YbAl₂Ge₂ (space group No. 164), (0001) surface, 20.2 Å film
functional: MGGAC
remark: 4f levels left out
computed bandgap energy: 0.25 eV

Yb₃Co (space group No. 62)
functional: r2SCAN meta-GGA
computed bandgap energy: 0.00 eV

V₂SeS₃N₆Cl₄ (space group No. 1)
functional: rev-vdW-DF2
computed bandgap energy: 0.65 eV

Ba6Mg5Ag (space group Cmmm), (100) surface, 9.0 Å film
functional: HSE06 hybrid DFT
computed bandgap energy: 0.00 eV